Computed values

Crystal; Space group; System; Functional; Remark; Result
4H-SiC; P63mc; Mg on Si's site next to Si on C's site, on the hexagonal site of Si and the quasi-cubic site of C, net spin 1 μB at charge +1 and 0 μB at charge 0, in a metastable form at charge 0; r2SCAN; "it has rearranged away from the named sites; one charge is never the lowest (negative U); this method missed its lab check"; "(+1/0) donor level above the valence band 0.49 eV; (+1/0) donor level below the conduction band 2.12 eV"
(111) face of bare iridium; -; ordered monolayer of the carboxylic acid C8H8O2 (R-COOH → RCOO* + ½ H2, R = benzyl), 4.49 molecules/nm², 2 per cell; optB88-vdW on rev-vdW-DF2 geometries; "this kind of calculation missed its lab check; such changes were mostly too negative; noisy by about 0.05 eV"; work function change upon coating -1.89 eV
CH2CHCH2 adsorbate on the IrAl(110) slab with mixed Al–Ir termination and a pre-existing adlayer of 5.9 Al(CH3) units per nm²; -; in-plane cell area 1.02 nm²; optB88-vdW//rev-vdW-DF2; the same calculation in rev-vdW-DF2 missed its lab check on clean surfaces; energy of formation from CH4(g) and H2(g) 4.06 eV
gaseous c-C4H2F6; -; name: 1,1,2,2,3,3-hexafluorocyclobutane; G0W0@ωB97X-D3(BJ)//ωB97X-D3(BJ); -; "E_B of occupied level 1 (numbered from the HOMO, degenerate levels grouped) 12.3 eV; E_B of occupied level 2 (numbered from the HOMO, degenerate levels grouped) 13.4 eV; E_B of occupied level 3 (numbered from the HOMO, degenerate levels grouped) 14.2 eV; E_B of occupied level 4 (numbered from the HOMO, degenerate levels grouped) 15.3 eV; E_B of occupied level 5 (numbered from the HOMO, degenerate levels grouped) 15.6 eV; E_B of occupied level 6 (numbered from the HOMO, degenerate levels grouped) 16.3 eV"
gas-phase reaction In(SiH3)Cl2 → InCl2 + SiH3; -; -; a collision-limit estimate on ωB97M(2)//PBE0-D3(BJ); not checked against measurements; "upper-bound log10 k(p→∞) at 200 °C, with k in s⁻¹ -10.9; upper-bound log10 k(p→∞) at 300 °C, with k in s⁻¹ -5.9; upper-bound log10 k(p→∞) at 400 °C, with k in s⁻¹ -2.4"
reaction Mo((CH3)3CN)2(N(CH3)2)2* → Mo(CH3C(CH2)(CH3)N)((CH3)3CN)(N(CH3)2)2* + H* on Si-terminated tetragonal MoSi2(112) precovered with 2.4 N(CH3)2 per nm²; -; in-plane cell area 1.65 nm²; harmonic transition-state theory on r²SCAN+rVV10//rev-vdW-DF2; "the same calculation in rev-vdW-DF2 missed its lab check on clean surfaces' barriers; the layer rearranges into a higher form than its reference, and a lower one may exist; may be too fast, as any rise to the separated fragments isn't counted"; "log₁₀ of the forward rate constant k_f (s⁻¹) at 200 °C -5.9; log₁₀ of the forward rate constant k_f (s⁻¹) at 300 °C -2.8; log₁₀ of the forward rate constant k_f (s⁻¹) at 400 °C -0.6; base-10 logarithm of the reaction probability per incident gas molecule at 300 °C, if not blocked by the layer -4.1"
amorphous In-Ga-Zn-O (In:Ga:Zn = 2:1:3); -; "O atom (bonded to 1 In, 1 Ga and 2 Zn; 3.15 Å from the defect) at interstitial H (charge -1; as H on metal; nearest metals In at 1.9 Å, In at 2.5 Å, In at 2.5 Å, Zn at 2.5 Å and Ga at 2.7 Å)"; r2SCAN; "such values missed their lab check; a learned potential made the glass; usually not the lowest form at this charge"; "C_Q (e²qQ/h) of ¹⁷O -2.15 MHz; quadrupolar asymmetry parameter η_Q 0.76"
C dangling bond (backed by three Si, a C adatom over a second-layer C) with added SH near the interface of SiO2 on the polar faces of 4H-SiC; -; 0.4 Å into the amorphous SiO2 from interface 1, the Si face (0001) of 4H-SiC against SiO2; HSE06; "one site in one model; the passivant also bonds to other atoms; the defect moves or rebonds away from this site"; "total spin magnetisation in charge state +1 1 Bohr magnetons; largest Hirshfeld-projected spin on any one atom, an C atom, charge state +1 0.63 Bohr magnetons"